DFT results

Calculations on polar orthorhombic Hf0.5Zr0.5O2 with Ce substituting for 6.25% of the cations ((111) epitaxial film, biaxial strain of -3%, alloy modelled by one Hf15Zr15Ce2O64 SQS, spatially uniform switching where the spacer layers turn polar and the polar layers turn into spacers) with DFT-LDA (remark: the same calculation in r2SCAN+rVV10 missed its lab check; real films switch at far lower fields) yield a forward-switching intrinsic E_c, from the steepest gradient of the energy–polarization path of 7.4 MV/cm and an E_c,int from the path's maximum slope, backward direction of 8.3 MV/cm. With GGA-PBEsol, we obtain for the polar Pca2₁ phase of Hf0.5Zr0.5O2 with 12.5 cat.% La and F on 6.25% of anion sites (σ = 0, Hf14Zr14La4O60F4 SQS (one configuration), homogeneous P reversal through P4_2/nmc) (remark: the same calculation in r2SCAN+rVV10 missed its lab check; the tetragonal structure is distorted; real films switch at far lower fields) a forward-switching intrinsic E_c, from the steepest gradient of the energy–polarization path of 10.9 MV/cm and an E_c,int from the path's maximum slope, backward direction of 6.0 MV/cm. Calculations on Pca21-phase Hf0.5Zr0.5O2 with yttrium on 6.25% of its cation sites, 1.56% of its O sites vacant to compensate and a further 1.56% vacant without compensation (σ = 0, Hf15Zr15Y2O62 SQS (one configuration), homogeneous P reversal through Pbcm, O anions traversing the metal planes) with DFT-LDA (remark: the same calculation in r2SCAN+rVV10 missed its lab check; real films switch at far lower fields) yield a forward-switching intrinsic E_c, from the steepest gradient of the energy–polarization path of 17.3 MV/cm and an E_c,int from the path's maximum slope, backward direction of 16.6 MV/cm. With DFT-LDA, we obtain for In/Ta co-substituted Pca2₁ ZrO2 (In on 6.25% of cation sites, Ta on 6.25% of cation sites) (σ = 0, Zr28In2Ta2O64 SQS (one configuration), homogeneous P reversal through Pbcm, O anions traversing the metal planes) (remark: the same calculation in r2SCAN+rVV10 missed its lab check; real films switch at far lower fields) a forward-switching intrinsic E_c, from the steepest gradient of the energy–polarization path of 14.5 MV/cm and an E_c,int from the path's maximum slope, backward direction of 14.4 MV/cm. With GGA-PBEsol, we obtain for wurtzite AlN with 8.33% In on the cation sublattice (film orientation (0001), biaxial strain -1%, one Al44In4N48 SQS, switching path: uniform, via layered hexagonal) (remark: the same calculation in r2SCAN+rVV10 missed its lab check; real films switch at far lower fields) a forward-switching intrinsic E_c, from the steepest gradient of the energy–polarization path of 40.6 MV/cm and an E_c,int from the path's maximum slope, backward direction of 40.6 MV/cm. Calculations on polar orthorhombic (Pca21) HfO2 with Gd on 12.5% of the cation sites and compensating vacancies on 3.12% of the O sites (σ = 0, Hf28Gd4O62 SQS (one configuration), homogeneous P reversal through Pbcm, O anions traversing the metal planes) with r2SCAN+rVV10 (remark: this method missed its lab check; real films switch at far lower fields) yield a forward-switching intrinsic E_c, from the steepest gradient of the energy–polarization path of 21.7 MV/cm and an E_c,int from the path's maximum slope, backward direction of 32.0 MV/cm. With GGA-PBEsol, we obtain for Sc/Ta co-substituted Pca2₁ Hf0.5Zr0.5O2 (Sc on 3.12% of cation sites, Ta on 3.12% of cation sites) (no applied stress, Hf15Zr15ScTaO64 quasirandom supercell (one configuration), homogeneous reversal via polar-spacer layer interchange) (remark: the same calculation in r2SCAN+rVV10 missed its lab check; another path to the same state is lower; real films switch at far lower fields) a forward-switching intrinsic E_c, from the steepest gradient of the energy–polarization path of 15.5 MV/cm and an E_c,int from the path's maximum slope, backward direction of 15.8 MV/cm. With DFT-LDA, we obtain for polar orthorhombic ZrO2 with Ce substituting for 6.25% of the cations ((001) epitaxial film, biaxial strain of -1%, alloy modelled by one Zr30Ce2O64 SQS, spatially uniform switching where the spacer layers turn polar and the polar layers turn into spacers) (remark: the same calculation in r2SCAN+rVV10 missed its lab check; real films switch at far lower fields) a forward-switching intrinsic E_c, from the steepest gradient of the energy–polarization path of 7.8 MV/cm and an E_c,int from the path's maximum slope, backward direction of 7.8 MV/cm. Calculations on polar orthorhombic (Pca21) Hf0.5Zr0.5O2 with Sc on 6.25% of the cation sites and compensating vacancies on 1.56% of the O sites (biaxially strained (-2%) (111) film, single Hf15Zr15Sc2O63 SQS, coherent polarization reversal through the tetragonal structure) with r²SCAN (remark: the same calculation in r2SCAN+rVV10 missed its lab check; real films switch at far lower fields) yield a forward-switching intrinsic E_c, from the steepest gradient of the energy–polarization path of 9.7 MV/cm and an E_c,int from the path's maximum slope, backward direction of 8.5 MV/cm. With GGA-PBEsol, we obtain for polar orthorhombic (Pca21) ZrO2 with 6.25% Ge on the cation sites, the dopants filling adjacent cation planes in turn, normal to the b axis (Zr30Ge2O64 simulation cell under stress-free conditions, homogeneous 180° switching with the roles of the ferroelectric and spacer layers reversed) (remark: the same calculation in r2SCAN+rVV10 missed its lab check; real films switch at far lower fields) a forward-switching intrinsic E_c, from the steepest gradient of the energy–polarization path of 7.6 MV/cm and an E_c,int from the path's maximum slope, backward direction of 7.7 MV/cm. With DFT-LDA, we obtain for wurtzite GaN with 16.7% Er on the cation sublattice (σ = 0, Ga40Er8N48 SQS (one configuration), homogeneous P reversal, wurtzite → h-BN-like → inverted wurtzite) (remark: the same calculation in r2SCAN+rVV10 missed its lab check; real films switch at far lower fields) a forward-switching intrinsic E_c, from the steepest gradient of the energy–polarization path of 30.7 MV/cm and an E_c,int from the path's maximum slope, backward direction of 30.7 MV/cm. With r2SCAN+rVV10, we obtain for wurtzite GaN with B on 16.7% of the cation sites (stress-free, one quasi-random Ga40B8N48 cell, uniform polarization reversal through the layered hexagonal structure) (remark: this method missed its lab check; real films switch at far lower fields) a forward-switching intrinsic E_c, from the steepest gradient of the energy–polarization path of 36.7 MV/cm and an E_c,int from the path's maximum slope, backward direction of 35.3 MV/cm. With r²SCAN, we obtain for vacancy-compensated HfO2:La (space group Pca21, 6.25 at.% La on a cation basis, 1.56% of O sites empty, dopants filling neighboring cation planes ⊥ c in turn) (Hf30La2O63 simulation cell under stress-free conditions, homogeneous 180° switching with the roles of the ferroelectric and spacer layers reversed) (remark: the same calculation in r2SCAN+rVV10 missed its lab check; real films switch at far lower fields) a forward-switching intrinsic E_c, from the steepest gradient of the energy–polarization path of 12.6 MV/cm and an E_c,int from the path's maximum slope, backward direction of 11.0 MV/cm. Calculations on polar orthorhombic (Pca21) ZrO2 with Mo on 6.25% of the cation sites and compensating vacancies on 3.12% of the cation sites (stress-free, one quasi-random Zr29Mo2O64 cell, uniform polarization reversal with oxygen crossing the cation planes, through Pbcm) with r²SCAN (remark: the same calculation in r2SCAN+rVV10 missed its lab check; real films switch at far lower fields) yield a forward-switching intrinsic E_c, from the steepest gradient of the energy–polarization path of 15.4 MV/cm and an E_c,int from the path's maximum slope, backward direction of 20.3 MV/cm. Calculations on polar orthorhombic (Pca21) Hf0.5Zr0.5O2 with Ga on 6.25% of the cation sites and F on 3.12% of the anion sites (stress-free, one quasi-random Hf15Zr15Ga2O62F2 cell, uniform polarization reversal with oxygen crossing the cation planes, through Pbcm) with GGA-PBEsol (remark: the same calculation in r2SCAN+rVV10 missed its lab check; real films switch at far lower fields) yield a forward-switching intrinsic E_c, from the steepest gradient of the energy–polarization path of 13.1 MV/cm and an E_c,int from the path's maximum slope, backward direction of 13.4 MV/cm. Calculations on wurtzite AlN co-doped with Ca (8.33% of cation sites) and Ti (8.33% of cation sites) (σ = 0, Al40Ca4Ti4N48 SQS (one configuration), homogeneous P reversal, wurtzite → h-BN-like → inverted wurtzite) with DFT-LDA (remark: the same calculation in r2SCAN+rVV10 missed its lab check; real films switch at far lower fields) yield a forward-switching intrinsic E_c, from the steepest gradient of the energy–polarization path of 20.0 MV/cm and an E_c,int from the path's maximum slope, backward direction of 18.9 MV/cm. With DFT-LDA, we obtain for polar orthorhombic (Pca21) ZrO2 with Sr on 3.12% of the cation sites and compensating vacancies on 1.56% of the O sites ((111) epitaxial film, biaxial strain of 0%, alloy modelled by one Zr31SrO63 SQS, spatially uniform switching where the spacer layers turn polar and the polar layers turn into spacers) (remark: the same calculation in r2SCAN+rVV10 missed its lab check; real films switch at far lower fields) a forward-switching intrinsic E_c, from the steepest gradient of the energy–polarization path of 8.8 MV/cm and an E_c,int from the path's maximum slope, backward direction of 6.8 MV/cm. With r²SCAN, we obtain for polar orthorhombic ZrO2 (space group Pca2₁) ((001) film, -1% biaxial strain, homogeneous switching via the tetragonal phase) (remark: the same calculation in r2SCAN+rVV10 missed its lab check; real films switch at far lower fields) a forward-switching intrinsic E_c, from the steepest gradient of the energy–polarization path of 11.3 MV/cm and an E_c,int from the path's maximum slope, backward direction of 10.9 MV/cm. Calculations on wurtzite ZnO with 16.7% Mg on the cation sublattice (film orientation (0001), biaxial strain -1%, one Zn40Mg8O48 SQS, switching path: uniform, via layered hexagonal) with r2SCAN+rVV10 (remark: this method missed its lab check; real films switch at far lower fields) yield a forward-switching intrinsic E_c, from the steepest gradient of the energy–polarization path of 31.7 MV/cm and an E_c,int from the path's maximum slope, backward direction of 31.6 MV/cm. Calculations on polar orthorhombic (Pca21) ZrO2 with Gd on 3.12% of the cation sites and Ta on 3.12% of the cation sites (stress-free, one quasi-random Zr30GdTaO64 cell, uniform polarization reversal with the polar and spacer layers swapping roles) with GGA-PBEsol (remark: the same calculation in r2SCAN+rVV10 missed its lab check; another path to the same state is lower; real films switch at far lower fields) yield a forward-switching intrinsic E_c, from the steepest gradient of the energy–polarization path of 14.8 MV/cm and an E_c,int from the path's maximum slope, backward direction of 14.7 MV/cm. With DFT-LDA, we obtain for wurtzite GaN co-doped with Ca (8.33% of cation sites) and Hf (8.33% of cation sites) (σ = 0, Ga40Ca4Hf4N48 SQS (one configuration), homogeneous P reversal, wurtzite → h-BN-like → inverted wurtzite) (remark: the same calculation in r2SCAN+rVV10 missed its lab check; real films switch at far lower fields) a forward-switching intrinsic E_c, from the steepest gradient of the energy–polarization path of 30.7 MV/cm and an E_c,int from the path's maximum slope, backward direction of 27.7 MV/cm. With r²SCAN, we obtain for Sc/Ta co-substituted Pca2₁ ZrO2 (Sc on 6.25% of cation sites, Ta on 6.25% of cation sites) (σ = 0, Zr28Sc2Ta2O64 SQS (one configuration), homogeneous P reversal through Pbcm, O anions traversing the metal planes) (remark: the same calculation in r2SCAN+rVV10 missed its lab check; real films switch at far lower fields) a forward-switching intrinsic E_c, from the steepest gradient of the energy–polarization path of 14.7 MV/cm and an E_c,int from the path's maximum slope, backward direction of 14.7 MV/cm. With r²SCAN, we obtain for Gd,Sc-codoped polar orthorhombic (Pca2_1) HfO2 with Gd on 3.12% and Sc on 3.12% of the cation sites and compensating vacancies on 1.56% of the O sites (σ = 0, Hf30GdScO63 SQS (one configuration), homogeneous P reversal through Pbcm, O anions traversing the metal planes) (remark: the same calculation in r2SCAN+rVV10 missed its lab check; real films switch at far lower fields) a forward-switching intrinsic E_c, from the steepest gradient of the energy–polarization path of 18.9 MV/cm and an E_c,int from the path's maximum slope, backward direction of 19.0 MV/cm. Calculations on wurtzite AlN co-doped with Zn (8.33% of cation sites) and Si (8.33% of cation sites) (film orientation (0001), biaxial strain -1%, one Al40Zn4Si4N48 SQS, switching path: uniform, via layered hexagonal) with DFT-LDA (remark: the same calculation in r2SCAN+rVV10 missed its lab check; real films switch at far lower fields) yield a forward-switching intrinsic E_c, from the steepest gradient of the energy–polarization path of 41.1 MV/cm and an E_c,int from the path's maximum slope, backward direction of 42.0 MV/cm.